{"compound": "Ge3N4", "space_group": "P31c", "system": "-2.25% uniaxial strain along [1-100], other dimensions held", "method": "PBEsol", "nearest-neighbor distance averaged over all atoms [Å]": 1.822, "shortest N–X distance (X in the first shell) [Å]": 1.814, "d_max from N to its first coordination shell [Å]": 1.843}
{"compound": "NiCoFe2", "space_group": "P4/mmm", "system": "ε_[100] = -1.5%, uniaxial", "method": "rev-vdW-DF2", "Fermi-level density of states [states/eV per atom]": 1.215, "average vF [10⁵ m/s]": 2.819, "spin polarization P close to the Fermi level [%]": -25.54, "largest on-site spin moment [μ_B]": 2.416}
{"compound": "ordered In0.5Ga0.5N", "space_group": "P-4m2", "system": "(001) in-plane biaxial strain of +1%", "method": "GFN1-xTB (tight binding)", "remark": "without LO-TO splitting", "highest phonon wavenumber at q = 0 (without LO–TO splitting) [cm-1]": 430}
{"compound": "AlTi2La3O9", "space_group": "P4/mmm", "system": "(100) in-plane biaxial strain of +2%", "method": "PET-MAD-S 1.6 (machine-learned potential)", "cell volume per atom [Å³/atom]": 12}
{"compound": "Ta3Ge4Si2", "space_group": "C222", "method": "r2SCAN", "d_max from Ta to its first coordination shell [Å]": 2.904}
{"compound": "SbGa5As6", "space_group": "P31m", "method": "PET-MAD-S 1.6 (machine-learned potential)", "elastic tensor component C44 [GPa]": 18.31, "VRH Poisson's ratio": 0.387, "polycrystalline longitudinal elastic wave velocity vl [km/s]": 3.744, "polycrystalline transverse sound velocity [km/s]": 1.608, "ΘD (elastic) [K]": 185.7}
{"compound": "ordered In0.25Ga0.25Al0.5P", "space_group": "P-42m", "system": "ε_[001] = -1.2%, uniaxial", "method": "PBE", "cell volume per atom [Å³/atom]": 22}
{"compound": "Cd2Zn2S3Se", "space_group": "P3m1", "system": "+1.5% biaxial strain in the (0001) plane, other dimensions held", "method": "MACE-MPA-0 (machine-learned potential)", "remark": "without LO-TO splitting", "highest phonon wavenumber at q = 0 (without LO–TO splitting) [cm-1]": 294}
{"compound": "FeCaOS", "space_group": "Cmc21", "system": "pressure: 4 GPa", "method": "revTPSS", "largest on-site spin moment [μ_B]": 3.046}
{"compound": "Pb2NaO6I", "space_group": "Fm-3m", "method": "MACE-MPA-0 (machine-learned potential)", "cell volume per atom [Å³/atom]": 14}
{"compound": "BiSbTe4", "space_group": "C2/m", "method": "PBEsol", "DOS near EF (about ±0.4 eV) [states/eV per atom]": 0.522}
{"compound": "FePd3", "space_group": "Pm-3m", "system": "cell parameters taken from Ni3Fe", "method": "PET-OMat-S (machine-learned potential)", "Hill shear modulus [GPa]": 190.5, "E_Hill [GPa]": 521.9, "elastic tensor component C11 [GPa]": 799.5, "elastic tensor component C12 [GPa]": 600.6, "elastic tensor component C44 [GPa]": 294.0, "VRH Poisson's ratio": 0.370}
{"compound": "TiTa5C2N4", "space_group": "Cm", "method": "r2SCAN", "DOS near EF (about ±0.4 eV) [states/eV per atom]": 0.312}
{"compound": "CaCO3", "space_group": "Pnma", "system": "(010) in-plane biaxial strain of +2%", "method": "PBE+D3(BJ)", "average electron effective mass [m_0]": 1.40}
{"compound": "GaSc5N6", "space_group": "C2/m", "method": "PBEsol", "calculated density [g/cm³]": 4.791, "nearest-neighbor distance averaged over all atoms [Å]": 2.204, "a-axis length [Å]": 10.37, "length of lattice vector b [Å]": 3.140, "cell length c [Å]": 8.928, "lattice angle β of the conventional cell [degrees]": 115.5}
{"compound": "ordered InP0.875Sb0.125", "space_group": "Cm", "method": "PET-OMat-S (machine-learned potential)", "formation enthalpy [eV atom⁻¹]": -0.2}
{"compound": "Pb2CGe", "space_group": "P3m1", "method": "PBE+D3(BJ)", "softest optical mode frequency at q = 0 (negative if unstable) [cm-1]": 25.98}
{"compound": "FeCo4SbO8", "space_group": "C2/m", "method": "PBE+U", "cell volume per atom [Å³/atom]": 11}
{"compound": "CaIrO3-type Ga2O3", "space_group": "Cmcm", "method": "r2SCAN", "remark": "doubtful: it includes the strain energy of another functional's geometry", "formation enthalpy [eV atom⁻¹]": -1.8, "experiment": "Ga2O3 (monoclinic, C2/m): formation enthalpy -1089.1 kJ/mol, or -2.2576 eV/atom (298 K)"}
{"compound": "InSc3O6", "space_group": "Cm", "method": "SevenNet-l3i5 (machine-learned potential)", "cell volume per atom [Å³/atom]": 13}
{"compound": "monoclinic In2Ge2O7", "method": "PBEsol", "shortest In–X distance (X in the first shell) [Å]": 2.126, "d_max from In to its first coordination shell [Å]": 2.215}
{"compound": "CsCoHfO4", "space_group": "Imm2", "method": "r2SCAN", "net magnetization [μ_B/atom]": 0.0}
{"compound": "CaCu5-type LaCo5", "space_group": "P6/mmm", "system": "+1.2% biaxial strain in the (11-20) plane", "method": "PBEsol", "strain perpendicular to the (11-20) plane [%]": -1.592}
{"compound": "CuNi", "space_group": "Pm-3m", "method": "revPBE", "net magnetization [μ_B/atom]": 0.1}